Zn₂Hf₂SO₅ [P1] / DFT-HSE06 / compression modulus 171 GPa
Mg₂CdZnSeS₃ [Cm] / DFT-PBEsol / compression modulus 60 GPa